Calculated properties

At the HSE06 hybrid DFT level, V7Co (space group Pm-3) shows a density of states within about 0.2 eV of the Fermi energy of 0.621 states/eV per atom.

At the DFT-LDA level, Pt2Cu3 (space group No. 139) shows a density of states within about 0.2 eV of the Fermi energy of 0.510 states/eV per atom.

According to PBEsol+SOC, TiPdNi2Ge2 (space group No. 99) has a density of states within about 0.2 eV of the Fermi energy of 1.105 states/eV per atom and a largest atomic spin magnetic moment of 0.002 μ_B.

At the GGA-PBEsol level, ordered Zr2Te2.5S0.5 (space group No. 12) (remark: doubtful) shows a density of states within about 0.2 eV of the Fermi energy of 0.355 states/eV per atom.

At the vdW-DF3-opt1 level, AgSbTe2 (space group No. 65) shows a density of states within about 0.2 eV of the Fermi energy of 0.426 states/eV per atom.

At the AM05 level, ordered Cu2Te0.5Se2.5 (space group No. 87) shows a density of states within about 0.2 eV of the Fermi energy of 0.515 states/eV per atom.

According to GGA-PBEsol, Ta3VAu2 (space group No. 1) has a density of states within about 0.2 eV of the Fermi energy of 0.725 states/eV per atom.

At the HSE06 hybrid DFT level, ScPtAuCu (space group No. 47) shows a density of states within about 0.2 eV of the Fermi energy of 0.464 states/eV per atom and an avg. Fermi velocity vF of 5.496 10⁵ m/s.

According to GGA-PBEsol, Sr2Ni6Sn (space group No. 12) (+1% uniaxial strain along [100], other dimensions held) has a density of states within about 0.2 eV of the Fermi energy of 0.896 states/eV per atom, a strain energy per atom of 0.727 meV atom⁻¹ and a σ_uniaxial (tensile > 0) of 1.268 GPa.

According to TPSS, NbPt3 (space group Pmmn) (+1% biaxial strain in the (001) plane) has a density of states within about 0.2 eV of the Fermi energy of 0.601 states/eV per atom.

According to r2SCAN+SOC, TiScBr6 (space group No. 148) (remark: doubtful: the run may have ended in a false, metastable or unconverged electronic or spin state) has a density of states within about 0.2 eV of the Fermi energy of 0.596 states/eV per atom.

According to WC, InMgSb (space group No. 160) has a density of states within about 0.2 eV of the Fermi energy of 0.337 states/eV per atom.

At the GGA-PBEsol level, TiNb4 (space group C2/m) (+0.8% uniaxial strain along [100]) shows a density of states within about 0.2 eV of the Fermi energy of 1.449 states/eV per atom, a strain energy per atom of 0.343 meV atom⁻¹ and a σ_uniaxial (tensile > 0) of 1.006 GPa.

According to HSE06 hybrid DFT, Gd2Zn2Cu (space group No. 12) has a density of states within about 0.2 eV of the Fermi energy of 0.606 states/eV per atom, a spin polarisation near the Fermi level of 1.04 % and a largest atomic spin magnetic moment of 7.301 μ_B.

At the rSCAN level, Co5Pt4 (space group No. 139) shows a density of states within about 0.2 eV of the Fermi energy of 0.828 states/eV per atom, a spin polarisation near the Fermi level of -69.93 % and a largest atomic spin magnetic moment of 2.097 μ_B.

At the GGA-PBEsol level, TaNi5 (space group P4/mmm) shows a density of states within about 0.2 eV of the Fermi energy of 0.955 states/eV per atom, a spin polarisation near the Fermi level of -37.54 % and a largest atomic spin magnetic moment of 0.446 μ_B.

At the GGA-PBEsol level, Hf5Au (space group C2/m) shows a density of states within about 0.2 eV of the Fermi energy of 1.121 states/eV per atom.

At the AM05 level, VRuCoNi (space group No. 47) shows a density of states within about 0.2 eV of the Fermi energy of 0.969 states/eV per atom, an avg. Fermi velocity vF of 2.732 10⁵ m/s, a spin polarisation near the Fermi level of 5.05 % and a largest atomic spin magnetic moment of 0.525 μ_B.

According to TM, TaTiPt2 (space group No. 123) has a density of states within about 0.2 eV of the Fermi energy of 1.101 states/eV per atom and an avg. Fermi velocity vF of 4.219 10⁵ m/s.

According to r2SCAN meta-GGA, NbAl6 (space group No. 12) (+1.6% uniaxial strain along [001], other dimensions held) has a density of states within about 0.2 eV of the Fermi energy of 0.453 states/eV per atom, a strain energy per atom of 2.654 meV atom⁻¹ and a σ_uniaxial (tensile > 0) of 3.279 GPa.

As measured, unstrained Mn3Ge (D0_19, P63/mmc) has an ordered moment of 2.4 μB (for Mn, 77 K, composition Mn3.4Ge). According to r2SCAN meta-GGA, Mn3Ge (space group No. 194) (+0.8% uniaxial strain along [1-100]) has a density of states within about 0.2 eV of the Fermi energy of 0.785 states/eV per atom, a spin polarisation near the Fermi level of -21.78 % and a largest atomic spin magnetic moment of 2.067 μ_B.

At the r2SCAN meta-GGA level, Nb2MnIn (space group P4/mmm) (-1.5% biaxial strain in the (001) plane, other dimensions held) shows a density of states within about 0.2 eV of the Fermi energy of 0.664 states/eV per atom, an avg. Fermi velocity vF of 4.037 10⁵ m/s, a strain energy per atom of 10.45 meV atom⁻¹ and an average in-plane normal stress (+ tensile, − compressive) of -6.643 GPa.

According to SCAN, MnAl2 (space group No. 123) has a density of states within about 0.2 eV of the Fermi energy of 0.421 states/eV per atom, an avg. Fermi velocity vF of 5.382 10⁵ m/s, a spin polarisation near the Fermi level of -15.37 % and a largest atomic spin magnetic moment of 2.181 μ_B.

According to MS0, Y2PbC (space group P63/mmc) (on the lattice of Y2SnC) has a density of states within about 0.2 eV of the Fermi energy of 0.339 states/eV per atom.

At the N12 level, La2Pd (space group No. 166) shows a density of states within about 0.2 eV of the Fermi energy of 1.374 states/eV per atom and an avg. Fermi velocity vF of 3.108 10⁵ m/s.

According to GGA-PBEsol, Si3Ge6C (space group No. 160) (+1% uniaxial strain along [0001]) has a density of states within about 0.2 eV of the Fermi energy of 0.073 states/eV per atom, a strain energy per atom of 1.042 meV atom⁻¹ and a σ_uniaxial (tensile > 0) of 1.752 GPa.

At the AM05 level, PdAs2O6 (space group No. 162) (+1% biaxial strain in the (10-10) plane, other dimensions held) shows a density of states within about 0.2 eV of the Fermi energy of 0.452 states/eV per atom.

According to MS2, Zr4MoCo (space group No. 97) has a density of states within about 0.2 eV of the Fermi energy of 1.261 states/eV per atom.

According to r2SCAN+D3(BJ), TaS2 (space group R-3m) has a density of states within about 0.2 eV of the Fermi energy of 0.511 states/eV per atom.

At the r2SCAN meta-GGA level, Ga2B2As3Sb (space group No. 156) (+2% biaxial strain in the (10-10) plane, other dimensions held) shows a density of states within about 0.2 eV of the Fermi energy of 0.155 states/eV per atom, a strain energy per atom of 9.549 meV atom⁻¹ and an average in-plane normal stress (+ tensile, − compressive) of 3.862 GPa.

At the rSCAN level, SrPtGe3 (space group No. 107) (-1.5% biaxial strain in the (001) plane) shows a density of states within about 0.2 eV of the Fermi energy of 0.309 states/eV per atom.

According to DFT-LDA, Zr6N (space group P-31m) (+0.5% uniaxial strain along [11-20]) has a density of states within about 0.2 eV of the Fermi energy of 0.939 states/eV per atom.